{"formula": "(112̄0) TiCuAl₂ surface", "sg": "R3̄m, rhombohedral", "case": "thickness t = 5.6 Å", "xc": "hybrid DFT (HSE06)", "DOS within ~0.2 eV of E_F [states/eV per atom]": 0.411}
{"formula": "S", "sg": "P2₁2₁2₁, orthorhombic", "case": "neutral single vacancy (site 1 of 4), 32-atom simulation cell, with respect to the elemental phases", "xc": "DFT (LDA)", "remark": "doubtful: it includes the strain energy of another functional's geometry", "formation energy [eV]": 0.44}
{"formula": "SnBGe10", "sg": "P1", "case": "close pair", "xc": "hybrid DFT (HSE06)", "theoretical largest energy gap near the Fermi level [eV]": 0.497, "theoretical energy separation between the highest filled and lowest empty states [eV]": 0.000}
{"formula": "YPd2Al3", "sg": "P6/mmm", "case": "neutral Pd vacancy, 54-atom cell, from the pure elements", "xc": "DFT (r2SCAN)", "formation energy [eV]": 2.54}
{"formula": "HfAu₄Ga", "case": "(100) surface slab, ~7 Å thick ({110} of the parent tetragonal lattice), outermost Au replaced by Pd", "xc": "hybrid DFT (HSE06)", "work function Φ [eV]": 4.27}
{"formula": "(1 0 0) Cd₂Hg₃Te₅ surface", "sg": "Imm2, orthorhombic", "case": "thickness t = 4.6 Å", "xc": "DFT-PBEsol", "electron affinity χ [eV]": 3.59}
{"formula": "LaRh₂PtB", "sg": "P4/mmm, tetragonal", "case": "neutral interstitial N atom, 30-atom simulation cell, with respect to the elemental phases", "xc": "hybrid DFT (HSE06)", "remark": "doubtful: it includes the strain energy of another functional's geometry", "formation energy [eV]": 1.52}
{"formula": "Sr₃Ag₈In₃", "sg": "C2/m, monoclinic", "case": "neutral vacant Ag site (6-fold site), periodic cell with 28 atoms", "xc": "hybrid DFT (HSE06)", "DOS within ~0.4 eV of E_F [states/eV per atom]": 0.401}